Simulation summary

When rhombohedral SrLaPS (R3m) is calculated with RPA@r2SCAN, the formation energy from the elements is -2.04 eV per atom.
We ran rev-vdW-DF2 on tetragonal ordered Hf₀.₅Zr₀.₅Rh₃ (P4/mmm) and found that its density of states N(E) averaged over approximately E_F ± 0.2 eV is 0.853 states/eV per atom.
We ran DFT (PBEsol) on cubic ordered MgTe₀.₂₅Se₀.₇₅ (Pm3̄m) (+2% biaxial strain in the (111) plane, other dimensions held) and found that its E_strain is 7.411 meV/atom and its average in-plane stress (σ_xx + σ_yy)/2 (tensile > 0) is 2.678 GPa.
When tetragonal CaAl₂GaSi (I4mm) is calculated with DFT (PBEsol), the bulk modulus B_0 is 67 GPa.
When trigonal ZrMoSe₃Te (P3m1) (+4.5% shear strain between [1-100] and [0001]) is calculated with r2SCAN+rVV10, the frequency of the lowest Γ-point optical mode (negative values denote imaginary frequencies) is 18.45 cm⁻¹.
When hexagonal HfScB₄ (P6/mmm) is calculated with AM05, the formation energy from the elements is -1.00 eV per atom.
When tetragonal Y₂InCu₃ (P4mm) (on the lattice of Y2AgCu3) is calculated with DFT (PBEsol), the c-axis resistivity scaling figure of merit (ρ_0λ) is 26.13 10⁻¹⁶ Ω m².
When Sr2GaTaO6 (C2/m) (on the lattice of Sr2InTaO6) is calculated with HSE06 hybrid DFT, the calculated direct band gap is 5.431 eV.